First-principles data

We ran r2SCAN meta-GGA on ZnIrMg2Ba in P4/mmm and found that its spectral reflectance R(λ) at 450 nm is 41 %, its spectral reflectance R(λ) at 550 nm is 38 %, its spectral reflectance R(λ) at 633 nm is 34 % and its spectral reflectance R(λ) at 650 nm is 32 %.